Task: estimate the transition-state theory on r2SCAN+rVV10 (no better than guessing on published processes) result for the initial uptake of Mo(C6H6)2 after the inhibitor bis(dimethylamino)dimethylsilane (100 Pa; a layer with a one-molecule gap in each cell wherever it stays) on uncovered TiN(100) compared with amorphous SiO$_{2}$ having an OH density of 4.1 nm⁻² (at 10 Pa precursor) (remark: this method missed its lab check on sticking probabilities; first steps on ideal surfaces, not a film's selectivity; one patch of a glass that a learned potential made; the slab has a lower form; this approach missed its lab check on selectivity; uptake on SiO2 is rough; uptake on TiN(100) is rough).
Answer: decades of uptake selectivity, TiN(100) over SiO$_{2}$, at 150 °C 8.8 and decades of uptake selectivity, TiN(100) over SiO$_{2}$, at 250 °C 7.3